Simulation summary

[AMSET without the carriers' screening of phonons (r2SCAN's bands fitted to HSE06's, with spin-orbit coupling)] chalcopyrite SnMgSb2, temperature: 900, bands: hse06, carriers: electrons, doping: 19: ratio of POP to total scattering rate for electrons in the pristine crystal at T = 900 K = 79 %, polar optical phonon scattering rate of electrons in the pure crystal at 900 K = 33.0 per ps, AMSET thermopower at n = 10¹⁹ cm⁻³ and T = 900 K = -320 μV/K